CaCuAl intermetallic (P31m), substitutional Ga on the Al site, 1 in 9
functional: MACE-MPA-0 (machine-learned potential)
substitutional energy: -0.19 eV

lithium iron tungsten oxide (LiFeW2O8) (C2/c), neutral O vacancy (site 3 of 4), 48-atom cell
functional: PBEsol+DMFT
remark: not the ground state
largest persistent d-electron local moment in the paramagnet: 4.726 μB
largest unscreened (instantaneous) d-shell local moment: 4.755 μB

TiTaIr2 intermetallic (P4/mmm)
functional: PET-OMat-S (machine-learned potential)
second-order elastic constant C44: 100.2 GPa
Poisson's ratio (Voigt–Reuss–Hill average): 0.328
vL (polycrystal): 4.731 km s⁻¹
transverse sound velocity vt of the polycrystalline aggregate: 2.392 km s⁻¹
θD from elastic constants: 319.8 K

hafnium tantalum germanide (HfTaGe) (P4/nmm), (001) surface plane, 22.2 Å film
functional: optB86b-vdW
remark: doubtful: it includes the strain energy of another functional's geometry
surface energy per unit area: 2.36 J/m²

strontium indium tin oxide (SrIn2SnO6) (R3), substitutional Ga on the Sn site, 1 in 4
functional: r2SCAN meta-GGA
a-axis length: 5.593 angstrom
unit-cell edge length c: 14.88 angstrom
average distance from the dopant site to its 6 nearest neighbors: 2.035 angstrom
relative change in volume per atom: -1.063 %

RuCo2CuAl4 intermetallic (I4/mmm), (100) surface plane, 9.8 Å film
functional: HSE06 hybrid DFT
calculated E_gap: 0.00 eV

palladium tin selenide (PdSnSe3) (P2_1/m), 2D sheet, 1 layer
functional: DFT-LDA
remark: doubtful: the k-mesh, or the interpolation on it, may be too coarse
density of states within about 0.2 eV of the Fermi energy: 0.358 states/eV per atom

HfZr2TiS8 (Pm), sheet, 2 layers
functional: DFT-LDA
electron affinity: 5.82 eV

IrRh2CoAl4 intermetallic (R-3m), (10-10) surface plane, 6.0 Å film
functional: DFT (PBEsol)
net spin moment: 0.01 Bohr magnetons per atom

Sn (P43212)
functional: HSE06 hybrid DFT
remark: doubtful: two programs disagree under PBEsol
⟨dNN⟩: 2.865 angstrom
a-axis length: 6.803 angstrom
unit-cell edge length c: 7.957 angstrom
average nearest-neighbor distance around Sn (CN = 4): 2.875 angstrom

nickel silicide (NiSi) (Pmmn)
functional: PBEsol+DMFT
largest persistent d-electron local moment in the paramagnet: 0.010 μB
largest unscreened (instantaneous) d-shell local moment: 0.968 μB

CdZn7Se2Te6 (Pmm2), neutral Zn vacancy (site 4 of 5), 32-atom cell
functional: HSE06 hybrid DFT
calculated widest DOS gap near the Fermi level EF: 1.922 eV
calculated energy gap between occupied and unoccupied states: 0.000 eV

Ti3Pd2Al2 intermetallic (R-3m), neutral Al on the Ti site (next to 6 Al, 4 Pd and 4 Ti), 28-atom cell
functional: PBEsol+DMFT
largest persistent d-electron local moment in the paramagnet: 0.689 μB
largest unscreened (instantaneous) d-shell local moment: 1.750 μB

calcium zinc oxide (CaZnO2) (P3_121), (10-10) surface plane, 6.3 Å film
functional: EV93
calculated direct band gap: 2.134 eV

gold indium antimonide (Au4In2Sb) (P2_1/m), neutral Au vacancy (8-fold site), 28-atom cell, from the pure elements
functional: HSE06 hybrid DFT
remark: doubtful: it includes the strain energy of another functional's geometry
defect formation enthalpy ΔHf: 0.48 eV

magnesium sulfide (MgS) (Pmmn), substitutional Bi on the Mg site (site 2 of 2), 1 in 24
functional: PBEsol+SOC
M_tot per cell: 0.973 μB
maximum magnitude of the site-projected orbital moment: 0.093 μB